Computed values

ZrSeTe, two-dimensional crystal by r2SCAN => work function φ 4.9 eV